Simulation summary

Compound & Case & Functional & Remark & Result \\
\hline
intermediate in the aqueous cleavage of the Ge-Si bond of GeH(GeH3)(SiH3)-SiH3 (a cluster model of SiGe) by water & 3 further explicit waters, in pure water, direct path with no adduct; at this point: with the bond broken and a new group on the center & ωB97M-V/SMD//B3LYP-D4 & - & intrinsic atomic orbital charge on the central Ge 0.49 e; intrinsic atomic orbital charge on the leaving Si -0.28 e; Ge-O Wiberg bond order (new bond) 0.59 \\
N diffusion into the W(110) surface & adsorbed nitrogen at 5.3 atoms per nm² (3 per cell), only the most loosely bound atom below the surface, moving from its most favorable site at most 2.15 Å deep to the most favorable one between 2.15 and 4.3 Å deep & BEEF-vdW on rescaled rev-vdW-DF2 geometries & not checked against measurements & overall barrier (without zero-point energy) 2.09 eV \\